DFT results

formula & symmetry & system & method & result \\
\hline
rhombohedral barium metatitanate & - & uniaxial strain ε = +1.5% along [11-20] & GGA-PBEsol & ΔE vs. the undeformed cell 1.328 meV/atom; tension-positive uniaxial stress 2.277 GPa \\
rhombohedral yttrium hafnium phosphide YHfP₂ & #166 & - & r²SCAN & basal-plane resistivity scaling figure of merit (ρ_0λ) 14.22 10⁻¹⁶ Ω m²; c-axis resistivity scaling figure of merit (ρ_0λ) 14.77 10⁻¹⁶ Ω m² \\